First-principles data

HfRhNi4 (F-43m), gold replacing rhodium, 1-in-4 replacement
functional: AM05
density of states N(E) averaged over approximately E_F ± 0.4 eV: 1.207 states/eV per atom

CoNi2Al2(0001) slab (R-3m), 9.7 Å thick
functional: r2SCAN+rVV10
density of states N(E) averaged over approximately E_F ± 0.2 eV: 0.677 states/eV per atom
spin polarization P close to the Fermi level: -2.42 %
largest single-site spin moment (m_max): 1.276 Bohr magnetons

CaAgCu2Ni2 (Imm2)
functional: PBEsol
bulk elastic modulus: 121 GPa

Sc5Sb4Bi (Immm), neutral Sc interstitial, 30-atom cell
functional: LDA
density of states N(E) averaged over approximately E_F ± 0.4 eV: 0.409 states/eV per atom

Sn2Si5 (C2/m)
functional: PET-MAD-S 1.6 (machine-learned potential)
Hill shear modulus: 41.31 GPa
Young's modulus (Voigt–Reuss–Hill average): 103.3 GPa
ν_H: 0.250
H_V (empirical estimate): 6.238 GPa
speed of sound (longitudinal, polycrystalline): 5.753 km s⁻¹
transverse wave speed c_T in a polycrystalline solid: 3.320 km s⁻¹

AgF2H(11-20) slab (R-3m), 9.2 Å thick
functional: WC
ionization potential: 5.9 eV

TiMo2Al8 (Cm), tungsten replacing molybdenum (next to 12 Al), 1-in-10 replacement
functional: HSE06
density of states N(E) averaged over approximately E_F ± 0.4 eV: 0.299 states/eV per atom

ScZrZn2(1 1 0) slab (Fm-3m), 11.6 Å thick
functional: HSE06
WF: 4.0 eV